With DFT (r2SCAN), we obtain for a Ga atom (with a share of the trapped electrons; neighbours O at 1.86, 1.88 and 1.90 Å; nearest metal Zn at 2.45 Å; 1.64 Å from the defect) at an O vacancy (charge 0; the missing O was bonded to 1 Ga and 3 Zn; nearest metals Zn at 1.5 Å, Ga at 1.6 Å, Zn at 2.0 Å, Zn at 2.7 Å and Zn at 3.5 Å) in amorphous oxide with a metal composition of In:Ga:Zn = 1:3:6 (remark: a learned potential made the glass) an excess s-electron population in the atomic sphere over that of the same atom in the absence of the defect of 0.07.